Calculated properties

WC-type tantalum monocarbide was studied in PBEsol (remark: without LO-TO splitting), where its top optical phonon equals 520 cm⁻¹.
Y₂ScAlN₄ in R3m, rhombohedral was studied in PBEsol, where its density equals 5.286 g/cm³, its mean distance to the nearest neighbour equals 2.268 Å, its lattice constant a equals 3.249 Å, its lattice constant c equals 31.52 Å and its mean distance from the Al site to its 6 nearest neighbours equals 2.180 Å.
LiCuGa₂Se₄ in I-4, tetragonal was studied in PBEsol, where its mean electron mass equals 0.12 electron masses.
Bi₆TeSe₅ in P3m1, trigonal was studied in PET-OMat-S+D3(BJ) (machine-learned potential), where its bulk modulus equals 38 GPa.
Within PET-MAD-S 1.6 (machine-learned potential), AuGaTe₂ in P3m1, trigonal (under biaxial strain of +1% in the (0001) plane) is found to have an energy relative to the unstrained cell of 1.965 meV/atom and a mean in-plane stress, positive in tension of 1.017 GPa.
Pb₂CGe in R3m, rhombohedral (shear strain of +1.8% between the [0001] and [1-100] directions) was studied in PBEsol, where its mean distance to the nearest neighbour equals 2.407 Å, its shortest distance from Pb to its first shell of neighbours equals 2.278 Å and its longest distance from Pb to its first shell of neighbours equals 2.427 Å.
Sr₂TiSnO₆ in I4/m, tetragonal (uniaxial strain ε = +2% along [001]) was studied in SevenNet-l3i5 (machine-learned potential), where its volume equals 13.1 Å³ per atom.
Within PBE+U, CaLaCo₂O₆ in Fm-3m, cubic is found to have a density of states within about 0.2 eV of the Fermi level of 0.824 states/eV per atom, a spin polarisation near the Fermi level of -81.56 % and a largest spin moment on one atom of 1.856 μB.